Computed values

Task: estimate the MACE-MPA-0 (machine-learned potential) result for a zinc dopant on an iron site (12-fold site) in tetragonal diiron arsenide in P4/nmm (substituted fraction x = 1/16).
Answer: substitution energy 0.67 eV